Computed values

At the PW91 level, a (0001) slab of hcp Co (10.1 Å thick film) shows a net moment of 1.59 μB/atom.